DFT results

At the r2SCAN meta-GGA level, Au2AgGe (P4/mmm, tetragonal) (remark: metallic, and in good metals electrons carry most of the heat) shows a bulk/shear modulus ratio of 7.05, a v_l of 3.18 km s⁻¹, a sound velocity v_T (shear mode) of 1.10 km s⁻¹, an average speed of sound of 1.25 km s⁻¹, a Debye temperature of 142 K and a κ_min of 0.44 W m⁻¹ K⁻¹. At the r²SCAN with spin–orbit coupling level, C12H9O3PSe (R3c) shows a valence-band spin-splitting energy of 0.00 meV and an energy separation of the spin-split conduction bands of 4 meV.